First-principles data

crystal & space group & case & theory & remark & result \\
\hline
6R-TaSe2 & R3m & substitutional Bi impurity at the Se site (site 1 of 4), 1 in 16 & DFT-r2SCAN & doubtful: the cells may differ in a second way, such as a distortion that only some of them made, so their differences needn't come from the stated change & near-Fermi-level density of states (DOS, window half-width ≈ 0.4 eV) 0.518 states/eV per atom \\
VHfF6 & Fm-3m & - & TM & - & largest on-site spin moment 2.648 μB \\
ZnNi3Ta2(10-10) surface & P63/mmc & 8.4 Å film & DFT-HSE06 & doubtful: it includes the strain energy of another functional's geometry & surface energy γ 2.59 J/m² \\
CoRhRu & I4mm & neutral Co-on-Rh antisite, 27-atom cell & DFT-r2SCAN & - & near-Fermi-level density of states (DOS, window half-width ≈ 0.4 eV) 1.186 states/eV per atom; spin polarisation of the electronic states near the Fermi level -8.22 %; total magnetic moment per cell 21.8 μB; largest on-site spin moment 1.980 μB \\